DFT results

r2SCAN+rVV10 predicts that V2CoRu (space group P4/mmm, No. 123) has a near-Fermi-level density of states (DOS, window half-width ≈ 0.4 eV) of 0.786 states/eV per atom, a spin polarization near the Fermi level of 55.77 % and a largest local magnetic moment (spin contribution) of 1.539 μB. DFT-r2SCAN gives a neutral strontium monovacancy (site 3 of 3) in BaSr7Ti8O24 (space group Pm-3m, No. 221) (supercell size: 40 atoms, reference: pure elements) an E_form of 9.6 eV. DFT (LDA) gives Cu8GaAl2 (space group P-1) (remark: doubtful: it includes the strain energy of another functional's geometry) a ΔH_f of -0.2 eV per atom. DFT-HSE06 gives the (100) surface of TiMn2Ga5 (space group I4/mmm) (7.6 Å film) (remark: doubtful) an E_vac − E_F of 4.4 eV.